First-principles data

compound  symmetry  case  functional  remark  result
Au2Sb  P63/mmc  -  PET-OMAD-S (machine-learned potential)  -  V/N 21.2 Å3/atom
BaCuBi  I41md  (110) surface, 10.0 Å film  DFT-r2SCAN  -  electron affinity χ 3.01 eV
SrPtZn  -  (101̄0) slab, thickness: approx. 12 Å, indexing: ordered cell, substitution: Ba for outermost Sr  DFT-PBEsol  -  work function Φ 2.06 eV
ordered In₀.₇₅Ga₀.₂₅Te₀.₅Se₀.₅  Pm, monoclinic  2D slab, thickness of 2 layers  r²SCAN+D4+SOC  doubtful  valence band maximum below the vacuum level 5.51 eV
Cd₂Zn₄S₅Se  Pm, monoclinic  Bi dopant on a Cd site (Bi_Cd) (next to 4 S), sublattice concentration 1/4  r²SCAN+D4  -  net spin magnetization integrated over the cell 1 μB; maximum local spin moment 0.283 μB
RuPt₂Al₄  R3̄m, rhombohedral  Co dopant on a Pt site (Co_Pt), sublattice concentration 1/8  DFT-r2SCAN  doubtful  ΔE_sub 2.19 eV
ErH₃O₃  P6₃/m, hexagonal  (0001) face, 3.5 Å thick film  DFT-PBEsol  not the ground state  net spin moment 0.43 μB/atom
BaPt2P  I41/amd  Se substituting for P, 1 in 8  DFT-PBEsol  -  density of electronic states g(E) within roughly 0.4 eV on either side of the Fermi level 0.323 states/eV per atom
ZnPb₃S₄  Pm3̄m, cubic  -  WC  -  density of electronic states g(E) within roughly 0.4 eV on either side of the Fermi level 0.189 states/eV per atom
V2GaC  P63/mmc  Mn substituting for V, 1 in 16  r²SCAN+rVV10  -  density of electronic states g(E) within roughly 0.4 eV on either side of the Fermi level 0.536 states/eV per atom; DOS spin polarization near E_F -2.40 %; net spin magnetization integrated over the cell 2.135 μB; maximum local spin moment 2.745 μB
ordered Na₀.₅Li₀.₅BeAs  P3̄m1, trigonal  (112̄0) face, 9.5 Å thick film  sX-LDA  -  electron affinity χ 3.31 eV
ordered Ba₀.₂₅Sr₀.₇₅O  Pm3̄m, cubic  -  DFT-r2SCAN  -  a-axis length 5.272 Å
Nb₃Si₂  P4/mbm, tetragonal  Bi dopant on a Si site (Bi_Si), sublattice concentration 1/12  r²SCAN+SOC  -  ΔE_sub 3.98 eV
ordered NbWS₀.₅Te₃.₅  P3m1, trigonal  neutral Li interstitial (Liᵢ), 36-atom supercell  r²SCAN+rVV10  -  density of electronic states g(E) within roughly 0.4 eV on either side of the Fermi level 0.422 states/eV per atom
La₂ScZrAs₄  P2/m, monoclinic  neutral La-on-Sc antisite defect (La_Sc), 32-atom supercell, referenced to the pure elements  DFT-PBEsol  -  defect formation energy 0.24 eV
Ba2YO3F  P4/nmm  (100) surface, 6.5 Å film  r²SCAN+D3(BJ)  -  valence band maximum below the vacuum level 3.61 eV